First-principles data

- MoBi2O6 (space group Aea2, no. 41): HSE06 static dielectric constant κ 36.5
- Sn3CuPt3Hf3CaSb (space group R3m, no. 160), (11-20)-oriented surface: r2SCAN work function Φ 4.09 eV
- Al4Pt2Li (space group R-3m, no. 166): r2SCAN transparency bandwidth above the lowest plasmon energy 0.00 eV, hyperbolic window width ΔE 0.00 eV, CIE 1976 a,b chroma 62, lightness L* 90, CIE a* -11, b* 61
- Ru2HgO6 (space group P-31m, no. 162), temperature: 300: Boltzmann equation in PET-MAD, on a structure that the potential relaxed and DFT didn't relative coherence contribution to the lattice thermal conductivity at 300 K (BTE, machine-learned potential) 7.26 %, four-phonon scattering rate normalized to the total rate for heat-carrying phonons at 300 K (BTE with MLP force constants) 9.2 %, phonon mean free path at 50% cumulative lattice thermal conductivity at 300 K (BTE, machine-learning potential) 8.5 nm, a-axis lattice thermal conductivity at 300 K (BTE, machine-learned potential) 4.62 W/(m·K), lattice contribution to the thermal conductivity along b at 300 K (Boltzmann transport, ML interatomic potential) 4.62 W/(m·K), c-axis lattice thermal conductivity at 300 K from the Boltzmann transport equation with a machine-learned potential 2.11 W/(m·K)
- TaMgLaBaN4 (space group P2_1/c, no. 14): r2SCAN ΔHf -1.35 eV/atom
- alpha-PbF2 (space group Pnma), carriers: both: HSE06 p-type Fermi surface complexity factor calculated with the HSE06 hybrid functional 1.9, assured valence-band Fermi surface complexity factor Nv*K* from HSE06 1.9, smallest HSE06-calculated vertical energy distance from the hole band to the next band near the VB edge 0.22 eV, HSE06 max(m*_DOS,e, m*_DOS,h) 2.57 m_e
- calcite-type scandium borate: DD-r2SCANH calculated bandgap energy 7.77 eV
- Mn2BaOTe2 (space group Pmmn, no. 59): r2SCAN+rVV10 bulk modulus K 41 GPa